Simulation summary

| Formula | System | Functional | Remark | Result |
|---|---|---|---|---|
| pristine Ru(0001) | reaction Ru(EtCp)2 → C14H17Ru* + H* (by C-H scission; Ru(EtCp)2 = bis(ethylcyclopentadienyl)ruthenium) at a full inhibitor layer of benzaldehyde (bound by benzaldehyde → C7H5O* + ½ H2; 2.5 per nm²), supercell area 1.57 nm², p_gas = 10 Pa | transition-state theory on optB88-vdW//r2SCAN+rVV10 | not checked against measurements; the inhibitors move aside, over an unknown barrier; with estimated vibrations | Arrhenius activation energy of the reaction from the adsorbed state (250 °C) 1.90 eV; log10 of the rate constant of the reaction from the adsorbed state in s⁻¹ (250 °C) -5.5; log10 of the reverse rate constant in s⁻¹ (250 °C) 11.2; log10 of the reaction probability per collision (250 °C) -13.2 |
| methylated amorphous SiO2 (a model of SiOCH), with 2.8 Si-CH3 and 1.4 OH per nm², carrying the product of O-H* + RuCp2 → O-Ru(C5H5)* + CpH | reaction Ru(C5H5)* + H2 → RuH* + CpH, supercell area 1.45 nm², p_gas = 10 Pa | transition-state theory on rev-vdW-DF2//r2SCAN+rVV10 | not checked against measurements; a lower path may exist; a spin crossing wasn't calculated; its electronic state is in doubt; one patch of a glass that a learned potential made; the slab may have a lower form; with estimated vibrations | Arrhenius activation energy of the reaction from the adsorbed state (250 °C) 1.39 eV; log10 of the rate constant of the reaction from the adsorbed state in s⁻¹ (250 °C) -0.3; log10 of the reverse rate constant in s⁻¹ (250 °C) 3.5; log10 of the forward rate per site in s⁻¹, ignoring the reverse reaction (250 °C) -7.6 |